Computed values

c-Si, As-vacancy complex, charge 0, spin 1/2, about Cs symmetry, nucleus: Si with 4 Si at 2.36 Å, 3.82 Å from the atom with the most spin
functional: PBEsol on HSE06 geometries
remark: the isotropic part lacks core polarization
isotropic ²⁹Si hyperfine coupling a: -21.0 MHz
axial ²⁹Si hyperfine coupling b (A∥ = a + 2b): -4.39 MHz